| crystal | symmetry | case | theory | remark | E_vac − E_CBM [eV] |
|---|---|---|---|---|---|
| Na₃Fr₂I₅(010) slab | C2/m | slab thickness = 9.9 Å | HSE06 | - | 1.88 |
| MgCaSrP₂ | - | film, in (110) orientation,, thickness: approx. 8 Å, indexing: ordered cell, substitution: Cd for outermost Ca | LDA | - | 3.25 |
| Hg₂Cd₂MgTe₅(100) slab | Imm2 | slab thickness = 9.2 Å | MS-B86bl | - | 3.90 |
| Al₂Te₅ | C2/m | freestanding sheet, 2 monolayers | HISS+SOC | - | 3.59 |
| AgSbS₂(001) slab | P2/c | slab thickness = 16.2 Å | r²SCAN | - | 4.11 |
| BaTeO₄(001) slab | P2₁/c | slab thickness = 20.3 Å | LAK | - | 2.36 |
| ordered Si₀.₅Ge₀.₅(001) slab | C2/m | H-terminated 13.4 Å slab | HSE06@PBE | doubtful: the cell's symmetry or starting geometry may have kept it from a lower structure | 3.35 |
| Ge₅Si(101̄1) slab | P6̄2m | H-terminated 8.8 Å slab | TM | doubtful: the run may have ended in a false, metastable or unconverged electronic or spin state | 4.26 |
| ZrBr₂(101̄1) slab | R3̄ | slab thickness = 14.5 Å | r2SCAN+D3(BJ) | - | 4.41 |
| HfGeO₄(100) slab | I4₁/amd | slab thickness = 10.0 Å | optB86b-vdW | - | 4.04 |
| ZnCuLuAs₂(112̄0) slab | P3m1 | slab thickness = 8.1 Å | PBEsol | - | 3.63 |
| Ca₆SeTe₅(010) slab | C2/m | slab thickness = 13.2 Å | HISS | - | 2.56 |
| ZrS₂(001) slab | Fd3̄m | slab thickness = 10.3 Å | PBEsol | - | 5.33 |
| RbY2TlS4 | P-6m2 | (11-20) surface, 10.0 Å film | r²SCAN | - | 1.98 |
| Cs₂S(110) slab | Pnma | slab thickness = 13.5 Å | HSE03 | - | 0.91 |
| VMoWSe₆ | - | neutral vacancy on the Se sublattice (v_Se) (next to 1 V and 2 W) in a sheet, 27-atom host supercell | BEEF-vdW | doubtful | 5.24 |